Calculated properties

Q: What does PET-OMat-S (machine-learned potential) give for Cu₃SbTe₂S₂ (P1, No. 1)?
A: The mixing enthalpy with respect to I-42m Cu₃SbS₄ and I-42m Cu₃SbTe₄ is 13.56 meV/atom.